r²SCAN (VASP) run on cubic gallium arsenide in F-43m, substitutional Y on the Ga site at the (111) extrinsic stacking fault, charge state 0 finished: Bader charge of Y (on the site nearest the fault plane) = 1.8 e, shortest Y-As distance (on the site nearest the fault plane) = 2.716 Å, displacement of Y off its site (on the site nearest the fault plane) = 0.16 Å, Bader charge of Y (far from the fault) = 1.8 e, shortest Y-As distance (far from the fault) = 2.714 Å, displacement of Y off its site (far from the fault) = 0.01 Å
r²SCAN run on cubic yttria, nitrogen replacing oxygen (N(O)), charge -1, atom: Y with 1 N at 2.23 Å and 5 O at 2.26 to 2.38 Å, 2.2 Å from the defect finished: Bader charge of Y (ground state) = 2.13 e, change in the Bader charge of Y (from the perfect crystal) = -0.07 e
r²SCAN run on hexagonal indium nitride in P63mc, Y_In at the inversion domain boundary with the IDB* structure on the (10-10) plane, charge state 0 finished: Bader charge of Y (on the site nearest the fault plane) = 2.02 e, distance from Y to its nearest atom (on the site nearest the fault plane) = 2.227 Å, Bader charge of Y (far from the fault) = 2.02 e, distance from Y to its nearest atom (far from the fault) = 2.233 Å, relaxation volume (far from the fault) = 4.9 Å³
r²SCAN+rVV10 run on one Y atom on free-standing monolayer 1H-MoSe2 with two Se vacancies, one in each face and as close as they can be, where it lands finished: Bader charge of Y = 1.53 e, Hirshfeld moment of Y = 0.25 μB, net spin moment = 1 μB, shortest Y-Mo distance = 2.88 Å, shortest Y-Se distance = 3.07 Å